Simulation summary

Compound  Symmetry  Theory  Formation energy [eV per atom]
Cu5AuGe5BO18  P1  r²SCAN+U  -1.39
SmIrIn  P-62m  r2SCAN  -0.79